DFT results

Q: What does DFT (r2SCAN) give for the Nb_Zr–V_Zr pair in monoclinic ZrO2 (charge -3, atom: Nb with 7 O at 1.81 to 2.40 Å, part of the defect)?
A: The Bader charge of Nb (ground state) is 2.77 e.

Task: estimate the DFT (r2SCAN) result for the N_S–Nb_Mo pair in 2H-MoS2 (P63/mmc) (2H polytype, at the measured lattice, charge 0, atom: Nb with 1 N at 2.02 Å and 5 S at 2.46 to 2.49 Å, part of the defect).
Answer: Bader charge of Nb (ground state) 1.76 e